* V_O + H near the interface of o-Hf0.5Zr0.5O2(100) on amorphous SiO2, 1.8 Å from interface 1, on the orthorhombic Hf0.5Zr0.5O2 side: hybrid DFT (HSE06) (remark: one site in one model; shallow levels aren't counted; the passivant doesn't stay bonded at the defect; a nearby site is lower; a lower state of another sort isn't counted; includes a wider rearrangement of the stack; its depth differs with its charge) stable charge with the Fermi level at the VBM of orthorhombic Hf0.5Zr0.5O2 3 e, stable charge with the Fermi level at the CBM of orthorhombic Hf0.5Zr0.5O2 -1 e